DFT results

- α-cristobalite SiO2(101) with 4.9 single silanols per nm², reaction O-Ta(NMe2)4* + O3 → O-Ta(NMe2)3(NMeCH2-OOOH)* (oxidant's insertion; following O-H* + Ta(NMe2)5 → O-Ta(NMe2)4* + HNMe2; the grafted Ta is bonded to one O of the surface), 1.63 nm² cell: transition-state theory on r2SCAN+rVV10 (remark: not checked against measurements; a higher saddle may lie on the way; a spin crossing wasn't calculated; an electron probably moves on adsorption; one determinant describes ozone poorly; the surface has already gained unpaired spins) log10 of the rate constant in s⁻¹ from the adsorbed state at 100 °C 3.9, log10 of the rate constant in s⁻¹ from the adsorbed state at 200 °C 5.6, log10 of the rate constant in s⁻¹ from the adsorbed state at 300 °C 6.7, log10 of the rate constant in s⁻¹ from the adsorbed state at 400 °C 7.4